Computed values

[DD-r2SCAN] rutile titania in P42/mnm, Ir substituting for Ti, net spin 0 μB at charge -1 and 1 μB at charge -2 (remark: depends on the cell's size): transition level above valence band (-1/-2) = 3.09 eV, transition level below conduction band (-1/-2) = 0.38 eV
[HSE06 hybrid DFT] theta-Al2O3 in C2/m, Hf on Al's site next to Si on Al's site, in its lowest form at each charge (remark: not checked against measurements): transition level above valence band (0/-1) = 6.07 eV, pressure coefficient of the transition level's height above the valence band (0/-1) = 4 meV/GPa, pressure coefficient of the transition level's depth below the conduction band (0/-1) = 41 meV/GPa
[DD-RSH-CAM] ordered Hf0.5Zr0.5O2 in Cmmm, Y substituting for Zr (remark: a lower state may be missing; the carriers may be the host's own; a charge may not be stable; this method missed its lab check): transition level above valence band (+1/0) = 1.01 eV
[r2SCAN+rVV10 with HSE06 band edges] rhombohedral Bi2Se3 in R-3m, interstitial Co (remark: a lower state may be missing; spin-orbit coupling matters here, and is left out; less sure for a partly filled d or f shell; this method missed its lab check): transition level above valence band (+2/+1) = 0.58 eV, transition level below conduction band (+2/+1) = 0.23 eV